| crystal | symmetry | functional | result |
|---|---|---|---|
| cubic BaSnO3 | Pm-3m | the study of doping limits (r2SCAN, against HSE06's band edges) | n-type doping limit below the conduction band minimum -1.80 eV; E_pin(p-type) − E_VBM 0.76 eV |
| cubic ordered Hg0.25Cd0.75Se | P-43m, cubic | the study of doping limits (r2SCAN+rVV10, against HSE06's band edges) | n-type doping limit below the conduction band minimum -0.57 eV; E_pin(p-type) − E_VBM -0.10 eV |
| chalcopyrite As2BeSn | - | the study of doping limits (r2SCAN+rVV10, against HSE06's band edges) | n-type doping limit below the conduction band minimum 0.12 eV; E_pin(p-type) − E_VBM -0.40 eV |
| monoclinic PSb3Sn2Zn2 | C2, monoclinic | the study of doping limits (r2SCAN+rVV10, against HSE06's band edges) | n-type doping limit below the conduction band minimum 0.07 eV; E_pin(p-type) − E_VBM -0.37 eV |
| tetragonal GaInMgTe4 | I-4, tetragonal | the study of doping limits (r2SCAN+rVV10, against HSE06's band edges) | n-type doping limit below the conduction band minimum 0.67 eV; E_pin(p-type) − E_VBM 0.74 eV; larger of the doping-limit offsets E_C − E_lim(n) and E_lim(p) − E_V 0.74 eV |
| tetragonal AgGaSe4Zn2 | I-42m, tetragonal | the study of doping limits (r2SCAN, against HSE06's band edges) | n-type doping limit below the conduction band minimum 0.42 eV; E_pin(p-type) − E_VBM 0.39 eV |
| ScAlCO | P63mc | the study of doping limits (r2SCAN+rVV10, against HSE06's band edges) | n-type doping limit below the conduction band minimum -0.58 eV; E_pin(p-type) − E_VBM 0.34 eV; lower of the n-type and p-type doping limits -0.58 eV |
| tetragonal Ag2MgSe4Sn | I-42m, tetragonal | the study of doping limits (r2SCAN+rVV10, against HSE06's band edges) | n-type doping limit below the conduction band minimum 0.22 eV; E_pin(p-type) − E_VBM 0.21 eV |
| triclinic Ba3Cl2CsGa5Se10 | P1, triclinic | the study of doping limits (r2SCAN+rVV10, against HSE06's band edges) | n-type doping limit below the conduction band minimum 1.22 eV; E_pin(p-type) − E_VBM 0.88 eV |
| monoclinic GeSSe | P2_1/c, monoclinic | the study of doping limits (r2SCAN+rVV10, against HSE06's band edges) | n-type doping limit below the conduction band minimum -0.23 eV; E_pin(p-type) − E_VBM -0.05 eV; larger of the doping-limit offsets E_C − E_lim(n) and E_lim(p) − E_V -0.05 eV |
| tetragonal ordered Mg0.25Zn0.75Se | I-42m, tetragonal | the study of doping limits (r2SCAN, against HSE06's band edges) | n-type doping limit below the conduction band minimum -0.12 eV; E_pin(p-type) − E_VBM -0.19 eV; larger of the doping-limit offsets E_C − E_lim(n) and E_lim(p) − E_V -0.12 eV |
| Ag2HgGeSe4 | I-42m | the study of doping limits (r2SCAN+rVV10, against HSE06's band edges) | n-type doping limit below the conduction band minimum -0.14 eV; E_pin(p-type) − E_VBM 0.19 eV |
| CuAu-type copper gallium selenide | - | the study of doping limits (r2SCAN, against HSE06's band edges) | n-type doping limit below the conduction band minimum 0.11 eV; E_pin(p-type) − E_VBM -0.29 eV |
| SrCaO2 | Pnma | the study of doping limits (r2SCAN, against HSE06's band edges) | n-type doping limit below the conduction band minimum -0.09 eV; E_pin(p-type) − E_VBM 0.38 eV |
| orthorhombic silver metagermanate | P2_12_12_1, orthorhombic | the study of doping limits (r2SCAN, against HSE06's band edges) | n-type doping limit below the conduction band minimum -0.403 eV; E_pin(p-type) − E_VBM -0.37 eV |
| monoclinic Y4Al2O9 | P2_1/c, monoclinic | the study of doping limits (r2SCAN+rVV10, against HSE06's band edges) | n-type doping limit below the conduction band minimum 0.67 eV; E_pin(p-type) − E_VBM 1.28 eV |